DFT results

crystal  space group  theory  result
Ba4Ga3Si  Pmm2  r²SCAN  intraband plasma frequency 1.03 eV; rms electron group velocity at E_F 1.93 ×10⁵ m/s; resistivity–mean free path product (ρλ) 101 ×10⁻¹⁶ Ω m²; minimum plasma frequency 0.73 eV; maximum Drude plasma frequency 1.33 eV; resistivity scaling figure of merit ρλ for the best axis 69.8 ×10⁻¹⁶ Ω m²
LaCo2As2  I4/mmm  r²SCAN  intraband plasma frequency 3.99 eV; rms electron group velocity at E_F 4.60 ×10⁵ m/s; resistivity–mean free path product (ρλ) 15.0 ×10⁻¹⁶ Ω m²; minimum plasma frequency 3.70 eV; maximum Drude plasma frequency 4.52 eV; resistivity scaling figure of merit ρλ for the best axis 11.7 ×10⁻¹⁶ Ω m²
orthorhombic CaMnNb2N4  Cmcm, #63  r²SCAN  intraband plasma frequency 1.13 eV; rms electron group velocity at E_F 3.06 ×10⁵ m/s; resistivity–mean free path product (ρλ) 134 ×10⁻¹⁶ Ω m²; minimum plasma frequency 0.46 eV; maximum Drude plasma frequency 1.80 eV; resistivity scaling figure of merit ρλ for the best axis 56.9 ×10⁻¹⁶ Ω m²
tetragonal La5Pd2In19  P4/mmm, #123  r²SCAN  intraband plasma frequency 4.02 eV; rms electron group velocity at E_F 6.07 ×10⁵ m/s; resistivity–mean free path product (ρλ) 20.2 ×10⁻¹⁶ Ω m²; minimum plasma frequency 2.57 eV; maximum Drude plasma frequency 4.57 eV; resistivity scaling figure of merit ρλ for the best axis 15.9 ×10⁻¹⁶ Ω m²
rhombohedral Sc4Ru2RhSn  R-3m, #166  r²SCAN  intraband plasma frequency 3.81 eV; rms electron group velocity at E_F 5.77 ×10⁵ m/s; resistivity–mean free path product (ρλ) 20.3 ×10⁻¹⁶ Ω m²; minimum plasma frequency 3.57 eV; maximum Drude plasma frequency 3.93 eV; resistivity scaling figure of merit ρλ for the best axis 19.1 ×10⁻¹⁶ Ω m²
cubic LiAg2Ge  Fm-3m, #225  r²SCAN  intraband plasma frequency 6.81 eV; rms electron group velocity at E_F 11.0 ×10⁵ m/s; resistivity–mean free path product (ρλ) 11.8 ×10⁻¹⁶ Ω m²
tetragonal RhIrPt2  P4mm, #99  r²SCAN  intraband plasma frequency 7.23 eV; rms electron group velocity at E_F 5.07 ×10⁵ m/s; resistivity–mean free path product (ρλ) 5.21 ×10⁻¹⁶ Ω m²; minimum plasma frequency 6.37 eV; maximum Drude plasma frequency 7.62 eV; resistivity scaling figure of merit ρλ for the best axis 4.57 ×10⁻¹⁶ Ω m²
tetragonal Ta5W4Cu  P4/mmm, #123  r²SCAN  intraband plasma frequency 5.00 eV; rms electron group velocity at E_F 4.24 ×10⁵ m/s; resistivity–mean free path product (ρλ) 9.45 ×10⁻¹⁶ Ω m²; minimum plasma frequency 3.77 eV; maximum Drude plasma frequency 5.51 eV; resistivity scaling figure of merit ρλ for the best axis 7.64 ×10⁻¹⁶ Ω m²